Computed values

bare α-Al2O3(0001), ordered monolayer of the thiol C6H5F9S (R-SH → RS* + H*, R = 1H,1H,2H,2H-perfluorohexyl, H* on a surface anion), 3.41 molecules per nm², 2 per cell by BEEF-vdW on rev-vdW-DF2 geometries (remark: this kind of calculation missed its lab check; such changes were mostly too negative) => work function shift relative to the uncoated surface, from the vacuum potential step in the absence of band bending 1.22 eV
amorphous InGaZnO4 with 6.9 OH per nm², reaction O-TaCl4* + H2O → O-TaCl3(OH)* + HCl (co-reactant's ligand exchange; following O-H* + TaCl5 → O-TaCl4* + HCl; the grafted Ta is bonded to one O and one OH of the surface), 1.16 nm² cell by ωB97M-V//r²SCAN+rVV10 (remark: not checked against measurements; one patch of a glass that a learned potential made; other bonds change too) => ΔE_ads before reaction (negative if bound) -1.14 eV
gaseous Ni(EtCp), name: (ethylcyclopentadienyl)nickel by r²SCAN-D4//ωB97X-D3(BJ) (remark: not checked against measurements; a ground state's spin is unsure) => adiabatic electron affinity (AEA) 0.87 eV, anion vertical detachment energy 1.14 eV
isolated neutral V–Pb diatomic system, lowest-energy state found, classical scattering from the repulsive branch, as a function of c.m. collision energy by scalar-relativistic LDA (remark: not checked against measurements) => diffusion cross-section Q⁽¹⁾ at E = 100 eV 4.83 Å², diffusion cross-section Q⁽¹⁾ at E = 300 eV 2.99 Å², diffusion cross-section Q⁽¹⁾ at E = 1000 eV 1.63 Å², diffusion cross-section Q⁽¹⁾ at E = 3000 eV 0.879 Å²
the gas-phase dissociative ionization e⁻ + MoOCl(OEt) → MoO(OEt) + Cl⁺ + 2 e⁻ by ωB97M-V//ωB97X-D3(BJ) (remark: not checked against measurements) => thermochemical reaction threshold ΔE(0 K) 17.35 eV
amorphous SiO2 with 4.1 OH/nm², reaction O-H* + Al(iBu)3 → O-Al(iBu)2* + isobutane (Al(iBu)3 = triisobutylaluminium), in-plane cell area 1.45 nm², pressure of the gas 10 Pa by transition-state theory on optB88-vdW//r²SCAN+rVV10 (remark: not checked against measurements; one patch of a glass that a learned potential made; the reference surface relaxed to a lower form; the slab has a lower form) => log10 of the desorption rate constant of the gaseous product in s⁻¹ at 250 °C 12.2
zinc-blende InP (F-43m), Gd on In's site, neutral, 1e20 defects/cm³, 300 K, relaxation-time approximation by PBEsol (partly with r²SCAN force constants) + T-matrix and Boltzmann transport (remark: the same calculation in r2SCAN missed its lab check) => vibrational frequency below which modes carry 50% of the phonon heat flux 1.1 THz, phonon mean free path at 50% cumulative thermal conductivity 190 nm
isolated neutral Ti–Hg diatomic system, Hg → Ti (at rest), vs. E_lab, classical scattering on the repulsive part of V(r), lowest state found by scalar-relativistic r²SCAN (remark: not checked against measurements) => nuclear contribution to the stopping cross section at 519 eV 744 eV Å², nuclear contribution to the stopping cross section at 1557 eV 1390 eV Å², nuclear contribution to the stopping cross section at 5191 eV 2570 eV Å², nuclear contribution to the stopping cross section at 15572 eV 4130 eV Å²
am-In2O3, In atom (bonded to 6 O; 2.87 Å from the defect) at interstitial H (charge +1; as a hydroxyl; nearest metals In at 2.9 Å, In at 2.9 Å, In at 2.9 Å, In at 3.1 Å and In at 3.1 Å) by HSE06 on r²SCAN geometries (remark: such values missed their lab check, which had only other elements; a learned potential made the glass) => ¹¹⁵In nuclear quadrupole coupling constant (C_Q) 242 MHz
monoclinic hafnium oxide, S incorporated on the O sublattice (S_{O}), charge +1, spin 1/2, on the O site with 3 Hf at a mean 2.08 Å, about C1 symmetry, nucleus: S with 2 O at 2.35 to 2.58 Å and 4 Hf at 2.43 to 2.89 Å, part of the defect and with the most spin by r²SCAN on HSE06 geometries (remark: this charge is never the stable one; the isotropic part lacks core polarization) => ³³S Fermi contact hyperfine coupling 49.6 MHz, b(³³S) [A∥ = a + 2b] 56.6 MHz
TaP (I41md), free-standing 0.98 nm diameter [100] nanowire, 16 atoms per repeat, as Ta8P8 by r2SCAN meta-GGA (remark: magnetic here, unlike the bulk, perhaps spuriously) => density of states at the Fermi level 0.259 states/(eV atom)
TaCl5 on clean Rh(111), adsorbed without dissociation, 1.01/nm² by r²SCAN+rVV10 => q_ads (Bader, net) -0.40 e, ΔWF on adsorption 0.33 eV